| Formula | Symmetry | System | Theory | Remark | Result |
|---|---|---|---|---|---|
| Hg₅Se₄Te | R3m, #160 | - | PET-MAD-S 1.6 (machine-learned potential) | - | G_Hill 12.64 GPa; Young's modulus (Voigt–Reuss–Hill average) 34.60 GPa; elastic stiffness constant C11 65.75 GPa; elastic stiffness constant C12 34.65 GPa; elastic stiffness constant C13 30.80 GPa; elastic stiffness constant C33 71.46 GPa |
| YRu | P63/mmc | - | PET-OMat-S (machine-learned potential) | - | G_Hill 39.38 GPa; Young's modulus (Voigt–Reuss–Hill average) 103.6 GPa; elastic stiffness constant C11 131.0 GPa; elastic stiffness constant C12 60.39 GPa; elastic stiffness constant C13 66.55 GPa; elastic stiffness constant C33 215.6 GPa |
| V3MoC4 | I4/mmm | - | PET-MAD-S 1.6 (machine-learned potential) | - | G_Hill 162.2 GPa; Young's modulus (Voigt–Reuss–Hill average) 399.1 GPa; elastic stiffness constant C11 552.1 GPa; elastic stiffness constant C12 93.14 GPa; elastic stiffness constant C13 94.52 GPa; elastic stiffness constant C33 546.9 GPa |
| Fr₂PdH₄ | I4/mmm, #139 | - | DFT-PBEsol | - | G_Hill 4.77 GPa; Young's modulus (Voigt–Reuss–Hill average) 12.70 GPa; elastic stiffness constant C11 15.38 GPa; elastic stiffness constant C12 10.17 GPa; elastic stiffness constant C13 9.79 GPa |
| K2NiCl5 | I4mm | on the lattice of Rb2NiCl5 | DFT-PBEsol | - | G_Hill 4.64 GPa; Young's modulus (Voigt–Reuss–Hill average) 11.91 GPa; elastic stiffness constant C11 17.06 GPa; elastic stiffness constant C12 6.06 GPa; elastic stiffness constant C13 5.79 GPa; elastic stiffness constant C33 13.63 GPa |
| Ge₆Se₅ | C2/m, #12 | - | MACE-MPA-0 (machine-learned potential) | - | G_Hill 13.74 GPa; Young's modulus (Voigt–Reuss–Hill average) 31.96 GPa; Poisson's ratio from the Hill-averaged bulk and shear moduli 0.163; polycrystalline longitudinal sound velocity 2.574 km/s; aggregate shear-wave velocity VS 1.633 km/s; ΘD (elastic) 184.5 K |
| Hg₆S₄SeTe | Cm, #8 | - | PET-OMat-S (machine-learned potential) | - | G_Hill 14.37 GPa; Young's modulus (Voigt–Reuss–Hill average) 38.83 GPa; Poisson's ratio from the Hill-averaged bulk and shear moduli 0.351; polycrystalline longitudinal sound velocity 2.927 km/s; aggregate shear-wave velocity VS 1.404 km/s; ΘD (elastic) 152.6 K |
| WNi₄Al | F4̄3m, #216 | on the lattice of WMn4Al | DFT-r2SCAN | doubtful | G_Hill 64.77 GPa; Young's modulus (Voigt–Reuss–Hill average) 174.7 GPa; elastic stiffness constant C11 274.0 GPa; elastic stiffness constant C12 151.5 GPa; elastic stiffness constant C44 67.23 GPa; largest on-site spin moment 0.292 μB |
| PtCd₁₅ | P6̄m2, #187 | - | PET-OMAD-S (machine-learned potential) | - | G_Hill 14.84 GPa; Young's modulus (Voigt–Reuss–Hill average) 41.55 GPa; elastic stiffness constant C11 84.96 GPa; elastic stiffness constant C12 55.61 GPa; elastic stiffness constant C13 64.26 GPa; elastic stiffness constant C33 84.60 GPa |
| Zn₆TiO₈ | Fm3̄m, #225 | - | SevenNet-0 (machine-learned potential) | - | G_Hill 35.62 GPa; Young's modulus (Voigt–Reuss–Hill average) 98.59 GPa; elastic stiffness constant C11 167.5 GPa; elastic stiffness constant C12 128.9 GPa; elastic stiffness constant C44 53.59 GPa; Poisson's ratio from the Hill-averaged bulk and shear moduli 0.384 |
| TiNiZn₄Cd₂ | P4/mmm, #123 | - | MACE-MPA-0 (machine-learned potential) | doubtful: it relaxed to a cell whose proportions differ from the given one's by over 8% | G_Hill 35.79 GPa; Young's modulus (Voigt–Reuss–Hill average) 94.87 GPa; elastic stiffness constant C11 138.9 GPa; elastic stiffness constant C12 47.16 GPa; elastic stiffness constant C13 82.62 GPa; elastic stiffness constant C33 114.1 GPa |
| Hf2PtS6 | R-3 | - | rev-vdW-DF2 | - | G_Hill 18.93 GPa; Young's modulus (Voigt–Reuss–Hill average) 48.23 GPa; elastic stiffness constant C11 105.6 GPa; elastic stiffness constant C12 39.70 GPa; elastic stiffness constant C13 13.22 GPa |